According to r2SCAN+rVV10, SiHMe3 adsorbed on a free monolayer of WSe2 (molecularly adsorbed at 0.66 per nm²) has a shortest nonbonded distance from adsorbate H to surface Se of 3.07 Å.